First-principles data

With r2SCAN+rVV10, we obtain for As₆GeIn₁₆MnSe₃₆ (space group #1) (remark: the magnetic order is undecided) a largest atomic magnetic moment of 4.35 Bohr magnetons, a μ0M of 0.04 T and an energy of the lowest non-ferromagnetic order relative to the ferromagnetic state of -1 meV per magnetic atom. With r2SCAN meta-GGA, we obtain for CuGaO₈RbSb₂ (space group #6) a rigidity modulus of 43 GPa and an E-modulus of 115 GPa. Calculations on B₂O₄Sn (space group #40) with r2SCAN meta-GGA yield a bulk modulus B of 158 GPa. With r2SCAN+rVV10, we obtain for the (10-1) surface of Ba9Bi2Te6 (space group P21/c) a γ_surf of 0.4 J/m². Calculations on BiS₆Sb₃ (space group #26) with r2SCAN+rVV10 yield a mass density of 5.15 g cm⁻³, an energy relative to competing phases of 4 meV atom⁻¹ and a cohesive energy of the solid of 3.29 eV/atom. With r2SCAN meta-GGA, we obtain for the B2 AlCo (210) surface a work function of 4.3 eV. Calculations on Be₂O₈Te₃ (space group #15) with r2SCAN meta-GGA yield a mass density of 4.56 g cm⁻³, an energy relative to competing phases of 43 meV atom⁻¹ and a cohesive energy of the solid of 4.46 eV/atom. With r2SCAN+rVV10, we obtain for CdCl₂ (space group #166) an electron density-of-states effective mass of 0.38 m0, a DOS effective mass md* for holes of 11.73 m0, a smallest vertical gap to the next band up among states near the conduction band edge of 2.52 eV, a minimum directional electron effective mass of 0.37 m0, a maximum directional electron effective mass of 0.42 m0 and an energy separation between the CBM and the opposite-spin conduction band edge of 0.00 eV.